Crystal  Symmetry  System  Functional  Remark  Theoretical minimum direct band gap [eV]  experiment
H2ZnO2  -  freestanding sheet  PBEsol  -  2.244  -
WMoSe4  -  sheet, on the lattice of WMoS4  PBE  -  1.419  -
BaPbZr2O6  P4/mmm, #123  -  HSE06@PBE  -  4.904  -
PbGe2SiO8  Cmmm, #65  -  PBEsol  -  0.713  -
ordered W0.5Mo0.5S2  P-6m2, #187  -  HSEsol  -  1.969  W0.5Mo0.5S2 (alloy, P63/mmc): smallest direct gap 1.86 eV (300 K, A exciton transition energy, exciton binding not added)
Hf3Si3N8  Pm  on the lattice of Ge3Si3N8  HSE06@PBE  doubtful: a control may not isolate what it is meant to, or may not be quite as described  2.906  -
ScInGa2O6  P3m1, #156  at 6 GPa  HSEsol  -  3.806  -
ordered MgS0.5Te0.5  P3m1, #156  under biaxial strain of -1% in the (11-20) plane  PBEsol  -  1.456  -
Ba2ZrHfO6  P4/mmm, #123  at 8 GPa  r2SCAN  -  4.088  -
Ba4ZrTiSn2O12  I4/mmm  +2% biaxial strain in the (100) plane, other dimensions held  r2SCANh  -  3.155  -
BC2N  P222_1, #17  at 2 GPa  HSE06@PBE  -  3.368  -
ZrSiC2  R3m, #160  +3.6% biaxial strain parallel to (0001), zero out-of-plane strain  HSE06@PBE  -  1.941  -
GeSi5C6  P3m1, #156  lattice parameters set to SnSi5C6 values  HSE06@PBE  -  4.085  -
rock-salt CaSe  Fm-3m, #225  -  HSE06@PBE  -  4.146  smallest direct gap 4.9 eV (NaCl structure, 2 K, at X)
CaCl2  -  freestanding sheet, uniaxial ΔL/L0 = -1.5% along the in-plane direction orthogonal to a shortest lattice vector  HSE06@PBE  -  7.742  -
alpha-Ga2O3  R-3c, #167  under biaxial strain of -2% in the (0001) plane  PBEsol  -  3.149  unstrained Ga2O3 (corundum, R-3c): smallest direct gap 5.32 eV